Task: estimate the r²SCAN-D4//ωB97X-D3(BJ) result for the gas-phase dissociative ionization e⁻ + ZnCl(OSiH3) → Zn(OSiH3) + Cl⁺ + 2 e⁻ (remark: not checked against measurements).
Answer: thermodynamic energy threshold E_thr at 0 K 17.45 eV